Tb2Pd2O7 (Fd-3m, cubic) by hybrid DFT (HSE06) -> formation energy -1.94 eV/atom